Simulation summary

trigonal Mn-Ir-Al compound MnIr<sub>3</sub>Al<sub>2</sub> (space group #164), (10-10) face, 11.0-Å-thick slab by HSE -> theoretical band-gap energy 0.0 eV
trigonal Mg<sub>2</sub>HgZnS<sub>4</sub> (magnesium mercury zinc sulfide) (space group #156), (11-20) face, 4.0-Å-thick slab by HSE -> theoretical band-gap energy 3.6 eV
Zr3Co2PdAl3 (space group P-62m) by OFR2 -> theoretical band-gap energy 0.0 eV
monoclinic CuAgHfP<sub>2</sub> (copper silver hafnium phosphide) (space group #8) by LDA -> theoretical band-gap energy 0.0 eV